Calculated properties

Calculations on triclinic GaSiO3 (P1, triclinic) with r²SCAN yield a mass that the first step takes up from ice of 12.4 %.